* wurtzite BeO: r²SCAN ρ 3.03 g/cm3, energy above the lowest-energy combination of other phases -2964 meV/atom, energy of cohesion 6.30 eV atom⁻¹; vs experiment: density 3 g/cm³ (300 K), cohesive energy 6.0403 eV per atom (hexagonal, 0 K)
* Be4Ba3Si4B4O21 in P21: r²SCAN static k value 9.1
* Zn4SbAsI2 in I-42m, (102) surface: r2SCAN+rVV10 surface energy 0.43 J/m^2
* ordered MnGe0.5Si0.5 in P21, (011)-oriented surface: r²SCAN surface energy 1.30 J/m^2
* VSbO3 in R-3, temperature: 300: Boltzmann equation in r2SCAN+rVV10 (remark: without scattering by spins) average κL at 300 K (BTE, r2SCAN) 17.55 W m⁻¹ K⁻¹
* ZrH3 in Pm-3n: r²SCAN computed E_gap 0.00 eV
* PdCaO2 in P4/mmm: a learned potential, on a structure that the potential relaxed and DFT didn't mean atomic volume of the structure optimised with a machine-learned potential and not with DFT 12.45 Å3/atom, MLFF formation energy E_form of the MLFF-optimised structure without DFT re-optimisation -1.834 eV atom⁻¹, MLIP energy above competing phases (MLIP-relaxed structure, no DFT relaxation) 167 meV/atom
* BeZn2GeP2Se2 in P-4m2, temperature: 300: HSE06 κL along the highest-κL direction (BTE, HSE06, 300 K) 32.10 W m⁻¹ K⁻¹, isotropic average of κl at 300 K in the absence of isotopic disorder (HSE06 Boltzmann transport calculation) 30.75 W m⁻¹ K⁻¹, HSE06-BTE ratio of four-phonon to total scattering for heat-conducting modes at T = 300 K 8.3 %, phonon mean free path at which the normalized cumulative κL reaches 0.5 (BTE with HSE06, T = 300 K) 255.3 nm, 300 K lattice thermal conductivity (LTC) along a from the Peierls–Boltzmann equation using HSE06 32.10 W m⁻¹ K⁻¹, lattice thermal conductivity κb at 300 K from HSE06 BTE calculations 32.10 W m⁻¹ K⁻¹
* NaCu3TiSe4 in P-43m, temperature: 300: Boltzmann equation in PBEsol directionally averaged lattice thermal conductivity κl at 300 K from the phonon BTE with PBEsol force constants 1.32 W m⁻¹ K⁻¹, PBEsol Boltzmann-transport lattice thermal conductivity κl along the lowest-κ direction at 300 K 1.32 W m⁻¹ K⁻¹, lattice thermal conductivity anisotropy κ_max/κ_min at 300 K (PBEsol, BTE) 1.00, PBEsol-BTE average phonon linewidth normalized by frequency at 300 K 4.46 %, interband tunnelling share of κ_lat at 300 K (Boltzmann equation, PBEsol functional) 12.87 %
* SnTaS2 in P63/mmc: r2SCAN+rVV10, from the optical spectrum Drude plasma frequency 4.34 eV
* Na2HgSnS4 in I-4: r²SCAN K0 31 GPa
* Cu2CdO4 in P2/c: r2SCAN+rVV10 ρ 5.99 g/cm3, energy above the lowest-energy combination of other phases 124 meV/atom, energy of cohesion 3.80 eV atom⁻¹
* AgAl3As2Se2 in P-4m2: a model fitted to full electron-phonon transport (PBEsol, on bands fitted to HSE06's, with spin-orbit coupling) maximum p-type power factor 8 μW/(cm K²)
* Ca4SnTe5 in I4/mmm: r2SCAN+rVV10 ρ 4.75 g/cm3, energy above the lowest-energy combination of other phases 9 meV/atom, energy of cohesion 4.07 eV atom⁻¹
* CsAsTeO6 in P312: r²SCAN V/N 16.7 Å3/atom
* TaTiLuO6 in Pna21, (210)-oriented surface: r²SCAN IP 6.30 eV
* PtNiCo2 in P42/mmc, (112)-oriented surface: r²SCAN E_vac − EF 5.02 eV
* MnAl3Sb3Se in Pmm2: HSE06 formation energy from the elements -0.43 eV atom⁻¹
* Li4ON2 in Immm: r²SCAN V/N 9.1 Å3/atom
* KGeSb in P63mc, temperature: 300, bands: hse06, carriers: electrons, doping: 19: strained cells' stresses (r2SCAN+rVV10) longitudinal elastic modulus (AMSET input) 57 GPa
* OsAl2 in P6222: r²SCAN K0 206 GPa
* SnMg3SrN4 in P42/m: r2SCANh computed E_gap 2.63 eV
* SiSe in Cmc21, start: r²SCAN: GW (G0W0 from r2SCAN) computed E_gap 1.29 eV
* Ca9In3O2 in P-3m1: Meep, on r2SCAN wire grid polarizer contrast ratio at 365 nm 14.0 dB, WGP transmission T (λ = 365 nm) 59 %
* Cu4Ge2HI4Br in P-3m1: HSEsol net magnetic moment μ 0.00 μB/atom
* Rh6Ta7B8 in P6/m: r2SCAN, with independent particles film k at 193 nm 2.26, real part of the film's complex refractive index at 193 nm 1.82, layer thickness d (OD = 3, λ = 193 nm) 47 nm
* Ta2CAs2 in R-3m, (0001) surface: r2SCAN+rVV10 E_vac − EF 5.76 eV
* TiAlN2 in R-3m: r2SCAN+rVV10 ρ 4.81 g/cm3, energy above the lowest-energy combination of other phases 207 meV/atom, energy of cohesion 6.21 eV atom⁻¹, total density of states (TDOS) at EF 0.32 per eV per atom
* ZnCdMgAs2 in P3m1: r2SCAN+rVV10 ρ 5.42 g/cm3, energy above the lowest-energy combination of other phases 24 meV/atom, energy of cohesion 2.56 eV atom⁻¹
* CuBO2 in I-4m2: r²SCAN net magnetic moment μ 0.00 μB/atom
* Ba17O16 in I4/m: r²SCAN minimum principal-axis plasma energy ħω_p,min 1.43 eV, middle principal plasma frequency normalised by the highest 0.59, solar absorptance αs (flat surface) 84 %, quasi-static Q_LSPR (−ε1/ε2) at 1550 nm 1.90, power reflection coefficient at 1550 nm 31 %, ΔR between polarizations at 1550 nm 80 points
* NiFe3 in P4/mmm: r²SCAN ρ 8.13 g/cm3, energy above the lowest-energy combination of other phases 24 meV/atom, energy of cohesion 4.70 eV atom⁻¹, total density of states (TDOS) at EF 0.55 per eV per atom